Computed values

1. V2N in No. 162, Ca-on-vanadium substitution (Ca_{V}): DFT-r2SCAN Bader charge on Ca 1.12 e, local magnetic moment on Ca 0 Bohr magnetons, defect relaxation volume 9.4 Å³, shortest Ca-N interatomic distance 2.15 angstrom, shortest Ca-V interatomic distance 2.78 angstrom
2. clean monoclinic HfO2(001) surface, surface Hf atom (bonded to 5 O, and to N of the adsorbate; 0.6 Å below the adsorbate-free surface's top heavy atom; one of 2 alike) beside reacted Ta(NMe2)5 (split into C8H24N4Ta (on Hf and O) and C2H6N (on Hf)), at a coverage of 0.95/nm²: r2SCAN on r2SCAN+rVV10 geometries (remark: the surface is metastable, as it has a lower form; includes a rearrangement of the slab; other products may be lower) ground-state q_Bader(Hf) 2.57 e, net Bader charge of the core-ionized hafnium atom, core-hole charge included 2.67 e, difference between the highest and lowest initial-state Hf 4f7/2 shifts of like atoms 0.30 eV
3. breaking of the Ti-O bond in a cluster model of TiO2, TiF3-OTi(OH)3, by HF with H3O⁺ participation in the aqueous phase, 3 more waters included explicitly, 1 mol dm⁻³ etchant with its components already associated, metal first takes up the new ligand: PBE0-D3(BJ)/SMD//B3LYP-D4 (remark: this method missed its lab check; the change with temperature is unreliable; the metal has fewer neighbors than in many solids, so may react far more easily than its film; the metal may hold too few waters; ωB97M-V's barriers on metals are below measured ones; forms with a further bridge, which can be much lower, were left out) log10 of the Eyring rate constant per bond (s⁻¹) at 80 °C and 1 M preassociated etchant 5.5
4. a-In-Zn-O (cation ratio In:Zn = 1:2), Zn atom (bonded to 4 O at 1.94 to 2.01 Å) (the higher in coupling of 2 such), sample 7, generated by quenching, no defect introduced: r2SCAN with semicore states (remark: such values missed their lab check; a learned potential made the glass) QCC C_Q for Zn-67 -16.6 MHz